r2SCAN+rVV10 run on vitreous SnO₂, reaction Sn-O + HBr → Sn-Br + H-O of one molecule with one Sn-O bond, lowest value found among bonds of this type (remark: this method missed its lab check on reaction energies; a learned potential made the glass; the search is unsure in glasses with a metal; includes a lasting rearrangement of the glass) finished: energy of the product minus that of the free molecule plus the empty glass = -0.07 eV
optB88-vdW//rev-vdW-DF2 run on surface step Pt(CH₂CHCH₂)₂* + O* → Pt(CH₂CHCH₂)* + CH₂CH(CH₂)O* on the (111) face of platinum (remark: this method puts whole depositions too far uphill) finished: Δ_rE for separately adsorbed species = 0.04 eV
HSE06-D3(BJ)//r2SCAN+rVV10 run on otherwise adsorbate-free Ge(001)-(2×1), reaction Ga(CH3)2* → GaCH3* + CH3* (decomposition of an adsorbed fragment; the group's CH3 moves to a surface Ge atom that is three or more bonds from its site, and its Ga atom bonds to a surface Ge atom that is two bonds from its site) at the two atoms of one dimer (Ge-Ga(CH3)2 and Ge-CH3), surface cell area 2.56 nm² (remark: not checked against measurements) finished: ΔE_rxn = -0.18 eV, ΔE_r to the product at the lowest-energy site found = -0.70 eV
r2SCAN+rVV10//rev-vdW-DF2 run on reaction (EtCp)* → cyclo[C(CHCH3)CHCHCHCH]* + H* on Al-terminated Ni2Al3(10-11) (remark: not checked against measurements) finished: Δ_rE for separately adsorbed species = -0.39 eV
RPBE//rev-vdW-DF2 run on the reaction cyclo[C(CCHO)CCHCHCH]* → cyclo[C(CCH)CCHCHCH]* + O* on Rh(211) precovered with 15.0 O per nm², 1.07 nm² cell (remark: not checked against measurements; the surface itself rearranges; the layer rearranges into a higher form than its reference, and a lower one may exist; the search may have missed a lower arrangement of the layer) finished: Δ_rE for separately adsorbed species = 1.34 eV
RPBE//r2SCAN+rVV10 run on α-cristobalite SiO₂(101) surface with 4.9 single silanol groups/nm², reaction Si-O-H* + SiH3(NiPr2) → Si-O-SiH3* + HNiPr2 (next cycle's ligand exchange; following O-H* + SiCl4 → O-SiCl3* + HCl and then O-SiCl3* + H2O → O-SiCl2(OH)* + HCl and then O-SiCl2(OH)* + H2O → O-SiCl(OH)2* + HCl and then O-SiCl(OH)2* + H2O → O-Si(OH)3* + HCl; the grafted Si is bonded to one O of the surface), 1.63 nm² surface cell (remark: not checked against measurements; the by-product is still bonded) finished: net energy change for adsorption plus surface reaction, starting from separated reactants and excluding product desorption = 0.28 eV, energy required to desorb the gaseous product = -0.95 eV
rev-vdW-DF2 run on NO(ad) → N(ad) + O(ad) on the Al-terminated D0₂₃ ZrAl₃(110) slab (remark: not checked against measurements) finished: Δ_rE for separately adsorbed species = -3.43 eV
r2SCAN+rVV10//rev-vdW-DF2 run on surface step CHCHCCHO* + O* → CHCHCCO* + OH* on the (100) face of iridium (remark: not checked against measurements) finished: Δ_rE for separately adsorbed species = 0.15 eV
r2SCAN+rVV10 run on adsorbate-free TiN(100), etch step *Ti + *NH2 + HF(g) → *Ti-F + NH3(g) (HF turning NH2 into NH3; once the site has reacted with 2 HF), surface unit cell of 1.16 nm² (remark: not checked against measurements; other bonds change too) finished: ΔE (separated reactants → separated products, best site) = -0.73 eV
RPBE//r2SCAN+rVV10 run on otherwise clean GaN(10-10), reaction GaCl2* + H* → GaCl* + HCl(g) (elimination from an adsorbed fragment; the group's Cl leaves with the other site's H) at two bonded surface atoms (Ga-H and N-GaCl2), 1.32 nm² cell (remark: not checked against measurements; the surface rearranged as it relaxed) finished: net reaction energy to the desorbed, separated products = 0.93 eV
rev-vdW-DF2 run on reaction cyclo[CH(Si)CHCHCHCH]* → (Cp)* + Si* on Si-terminated HfSi(210) (axes b < c < a) (remark: not checked against measurements) finished: Δ_rE for separately adsorbed species = -0.89 eV
RPBE//rev-vdW-DF2 run on Cl elimination from adsorbed SiH₃Cl to adsorbed SiH₃ on Si-terminated TaSi₂(101̄2) already carrying 9.2 Cl/nm², 1.53 nm² surface supercell (remark: not checked against measurements; the surface itself rearranges; the layer rearranges into a lower form than its reference; the layer rearranges into a higher form than its reference, and a lower one may exist; an adsorbed state may be short-lived; the layer has a lower arrangement that the search missed; may include a further rebuilding of the surface; the layer is metastable) finished: Δ_rE for separately adsorbed species = 2.82 eV
RPBE//rev-vdW-DF2 run on reaction Zr(MeCp)(CH3)* → Zr(MeCp)* + CH3* on Si-terminated ZrSi2(021) (axes c < a < b) (remark: this method puts whole depositions too far uphill) finished: Δ_rE for separately adsorbed species = -1.24 eV
rev-vdW-DF2//r2SCAN+rVV10 run on fluorine-terminated silicon (110) with one Si-F bond per top-layer atom, etch step (*Si)(*SiF)2SiF + F2(g) → (*SiF)2SiF2 + *SiF (F2 breaking the Si-Si back bond), 1.25 nm² supercell (remark: not checked against measurements) finished: ΔE (separated reactants → product) = -7.00 eV
r2SCAN+rVV10//rev-vdW-DF2 run on dissociation of adsorbed HI into adsorbed H and I on Ru(0001) with 2.9 preadsorbed PF₃ per nm², 1.02 nm² surface supercell (remark: not checked against measurements) finished: Δ_rE for separately adsorbed species = -2.30 eV
rev-vdW-DF2 run on reaction SiCH3* → CH3* + Si* on Ni-terminated δ-Ni2Si(100) (axes b < a < c) precovered with 13.4 Si per nm², 1.05 nm² surface supercell (remark: not checked against measurements; the surface itself rearranges) finished: Δ_rE for separately adsorbed species = -0.49 eV